Calculated properties

With DD-RSH-CAM with spin-orbit coupling, we obtain for Ca₅Sb₃F [Pnma] a calculated smallest vertical gap relative to the band gap Eg, both from DD-RSH-CAM of 0.00 eV.
With r2SCAN, we obtain for Ti₅(CN₂)HeN₅ [P4/mmm] (no spin) an E_f of -1.27 eV/atom.
Calculations on Zr₃Nb₂Al₃ [P6₃/mcm] with r2SCAN yield an E_f of -0.42 eV/atom.
With r2SCAN, we obtain for KIr₃Ga₂ [P6/mmm] an E_f of -0.11 eV/atom.
With r2SCAN+rVV10, we obtain for the half-Heusler YPdSb (2 1 0) surface a γ_surf of 1.46 J/m^2.
Calculations on HoAgPb [P63mc] with r2SCAN yield a V/N of 24.4 Å^3/atom.
Calculations on CaSbO₂I [P2₁/m] with DD-r2SCANH with spin-orbit coupling yield a calculated band gap Eg of 4.07 eV.
With VASP (PBEsol with hybrid band edges), we obtain for BP, doped with 10^19.05 cm⁻³ Be, grown at 1100 °C with anion share 1 a common logarithm of the number of holes per cubic centimeter of 18.82, an acceptor energy level of 0.0792 eV, a log10 of the number of compensating elementary charges per cm³ of 17.06 and a dopant supersaturation of 0.404 eV.
Experimentally, RbOH (P21/m) has a formation enthalpy of -418.8 kJ/mol (single crystal, 298 K). With r2SCAN+rVV10, we obtain for RbOH [Cmc2₁] an E_f of -1.45 eV/atom.
Calculations on Hg₂TiO₄ [Fddd] with r2SCAN+rVV10 yield a crystallographic density Dx of 8.06 g/cm³, an energy relative to competing phases of 76 meV per atom and an E_coh of 4.17 eV/atom.
With r2SCAN+rVV10, we obtain for AlSbO4 [Cmmm] a crystallographic density Dx of 5.81 g/cm³ and an E_coh of 5.37 eV/atom.
Calculations on Ni₃GeSi₅ [Imm2] with r2SCAN yield a crystallographic density Dx of 5.35 g/cm³, an energy relative to competing phases of 46 meV per atom, an E_coh of 4.87 eV/atom and a DOS(EF) of 0.26 per eV per atom.
With optB86b-vdW, we obtain for MgB₂C₂ [R3̄m] an E_f of -0.04 eV/atom.
Calculations on rhombohedral BiAlO₃ [R3c] with r2SCAN+rVV10 yield a hydrogenic acceptor level depth EA − EV of 19.52 meV, an aB* of a hydrogen-like acceptor of 7.2 angstrom, an ionisation energy of a hydrogen-like donor of 2.72 meV, a hydrogenic donor radius of 53.5 angstrom and an effective static dielectric constant seen by a point charge of 50.2.
With r2SCAN, we obtain for MgIn₂Ga₂O₇ [P6₃mc] a magnetic moment of 0.00 μB per atom.
With r2SCAN, we obtain for Ir₃ZnB₂ [P6/mmm] a crystallographic density Dx of 14.45 g/cm³, an energy relative to competing phases of 191 meV per atom, an E_coh of 5.96 eV/atom and a DOS(EF) of 0.21 per eV per atom.
With HSE06, we obtain for BaCI [P2₁/c] a calculated minimum vertical gap between the valence and conduction bands of 3.60 eV.
Calculations on LiNdSe2 [I41/amd] with HSE06 (remark: 4f levels left out) yield a calculated minimum vertical gap between the valence and conduction bands of 2.24 eV.
With PBE, we obtain for CeRh2In [Fm-3m] a crystallographic density Dx of 9.95 g/cm³, an energy relative to competing phases of 9 meV per atom, an E_coh of 5.15 eV/atom and a DOS(EF) of 1.83 per eV per atom.
With r2SCAN+rVV10, we obtain for KBaPt₃Sb₃ [P6̄] a V/N of 31.8 Å^3/atom.
With HSE06+D3, we obtain for Tl₃SbTeS₂ [Cm] a calculated band gap Eg of 0.58 eV.
With r2SCAN, we obtain for Ti₃Pt₁₁H₂ [C222] a V/N of 13.7 Å^3/atom.
With PBE barriers and bonds in kinetic Monte Carlo, we obtain for Ag on Ag(100) at +2% strain, at 270 K and 0.5 ML/s a log₁₀ of the island density N in cm⁻² of 13.01 and a proportion of seed left uncovered after 1 monolayers of 6.57 %.
Calculations on Pb₇CuI₁₆ [C2/m] with rev-vdW-DF2 yield an E_f of -0.54 eV/atom.